Computed values

| Compound | System | Theory | Remark | Quadrupolar coupling constant of ⁹¹Zr [MHz] | Voronoi spin population of the atom [electrons] |
|---|---|---|---|---|---|
| monoclinic ZrO2 | F–La complex (F_O–La_Zr), charge +1, spin 1/2, on the O site with 3 Zr at a mean 2.09 Å, about C1 symmetry, nucleus: Zr with 7 O at 2.03 to 2.47 Å, 2.06 Å from the atom with the most spin | DD-PBE0 on HSE06 geometries | a lower, rearranged state exists | 29.2 | -0.015 |